Calculated properties

formula  symmetry  functional  enthalpy of formation [eV/atom]
Ag2Te3S  Cc  r²SCAN+rVV10  -0.01